Calculated properties

We ran ωB97M-V//ωB97X-D3(BJ) on the gas-phase dissociation MoCp(NO) → Mo(NO) + Cp (remark: not checked against measurements; a ground state's spin is unsure; spin-contaminated) and found that its bond dissociation energy D_0 is 3.63 eV.

When the gas-phase fragmentation of Si₂H₆ into two identical SiH₃ units is calculated with PBE0-D3(BJ)//ωB97X-D3(BJ) (remark: not checked against measurements), the bond dissociation energy D_0 is 3.16 eV.

When the reaction NbOCl(g) → NbCl(g) + O(g) is calculated with CCSD(T)//ωB97X-D3(BJ) (remark: not checked against measurements; some of this molecule's thresholds have a large triples correction), the bond dissociation energy D_0 is 7.67 eV.

We ran r2SCAN-D4//ωB97X-D3(BJ) on the gas-phase dissociation ZnMe2(PH3) → ZnMe(PH3) + CH3 (remark: not checked against measurements) and found that its bond dissociation energy D_0 is 2.88 eV.

When the gas-phase dissociation HfF3(NMe2) → HfF2(NMe2) + F is calculated with PBE0-D3(BJ)//ωB97X-D3(BJ) (remark: not checked against measurements), the bond dissociation energy D_0 is 6.70 eV.

When the gas-phase diatomic RuI dissociating to Ru + I is calculated with ωB97M-V//ωB97X-D3(BJ) (remark: not checked against measurements; includes a large, rough spin-orbit shift; an atom's spin-orbit lowering may be too small), the bond dissociation energy D_0 is 2.72 eV.

When the gas-phase dissociation ZrCp(OH) → ZrCp + OH is calculated with r2SCAN-D4//ωB97X-D3(BJ) (remark: not checked against measurements; a ground state's spin is unsure), the bond dissociation energy D_0 is 5.51 eV.

When the gas-phase dissociation AlH(NEtMe) → Al(NEtMe) + H is calculated with r2SCAN-D4//ωB97X-D3(BJ) (remark: not checked against measurements), the bond dissociation energy D_0 is 1.99 eV.

We ran r2SCAN-D4//ωB97X-D3(BJ) on the gas-phase dissociation CrI3 → CrI2 + I (remark: not checked against measurements; includes a large, rough spin-orbit shift) and found that its bond dissociation energy D_0 is 1.91 eV.

We ran ωB97M-V//ωB97X-D3(BJ) on the gas-phase dissociation ZnMe(OPh) → ZnMe + OPh (remark: not checked against measurements) and found that its bond dissociation energy D_0 is 3.17 eV.

When the reaction AlH₃(OH₂)(g) → AlH₂(OH₂)(g) + H(g) is calculated with r2SCAN-D4//ωB97X-D3(BJ) (remark: not checked against measurements), the bond dissociation energy D_0 is 3.54 eV.

When the gas-phase dissociation SiCl2(NMe3) → SiCl(NMe3) + Cl is calculated with ωB97M-V//ωB97X-D3(BJ) (remark: not checked against measurements), the bond dissociation energy D_0 is 4.56 eV.

We ran r2SCAN-D4//ωB97X-D3(BJ) on the gas-phase dissociation SiCl(OMe)3 → SiCl(OMe)2 + OCH3 (remark: not checked against measurements) and found that its bond dissociation energy D_0 is 4.88 eV.

When the gas-phase dissociation IrMe3 → IrMe2 + CH3 is calculated with PBE0-D3(BJ)//ωB97X-D3(BJ) (remark: not checked against measurements), the bond dissociation energy D_0 is 2.66 eV.

We ran r2SCAN-D4//ωB97X-D3(BJ) on the gas-phase dissociation Si(CH2Ph)Cl3 → Si(CH2Ph)Cl2 + Cl (remark: not checked against measurements) and found that its bond dissociation energy D_0 is 4.65 eV.

When the gas-phase dissociation ZrCl3(NMe2) → ZrCl2(NMe2) + Cl is calculated with ωB97M-V//ωB97X-D3(BJ) (remark: not checked against measurements), the bond dissociation energy D_0 is 5.00 eV.

We ran B2GP-PLYP-D3(BJ)//ωB97X-D3(BJ) on the gas-phase dissociation FeOBr → FeO + Br (remark: not checked against measurements; the double hybrid and the other functionals disagree) and found that its bond dissociation energy D_0 is 4.11 eV.

When the reaction NbF₂Cl(g) → NbFCl(g) + F(g) is calculated with r2SCAN-D4//ωB97X-D3(BJ) (remark: not checked against measurements), the bond dissociation energy D_0 is 5.92 eV.

We ran PBE0-D3(BJ)//ωB97X-D3(BJ) on GeCl₂(OH₂) → GeCl₂ + H₂O (gas phase) (remark: not checked against measurements) and found that its bond dissociation energy D_0 is 0.55 eV.

When the gas-phase dissociation TeBr4 → TeBr3 + Br is calculated with ωB97M-V//ωB97X-D3(BJ) (remark: not checked against measurements), the bond dissociation energy D_0 is 1.71 eV.

We ran PBE0-D3(BJ)//ωB97X-D3(BJ) on the gas-phase dissociation Mo(EtCp)(NO) → Mo(NO) + EtCp (remark: not checked against measurements; a ground state's spin is unsure) and found that its bond dissociation energy D_0 is 3.51 eV.

When the gas-phase diatomic TeO dissociating to Te + O is calculated with B2GP-PLYP-D3(BJ)//ωB97X-D3(BJ) (remark: not checked against measurements), the bond dissociation energy D_0 is 3.72 eV.

When Al(OH)₃ → Al(OH)₂ + OH (gas phase) is calculated with B2GP-PLYP-D3(BJ)//ωB97X-D3(BJ) (remark: not checked against measurements), the bond dissociation energy D_0 is 5.49 eV.

When the gas-phase dissociation Pt(CO)2(SMe2) → Pt(CO)2 + Me2S is calculated with r2SCAN-D4//ωB97X-D3(BJ) (remark: not checked against measurements), the bond dissociation energy D_0 is 0.91 eV.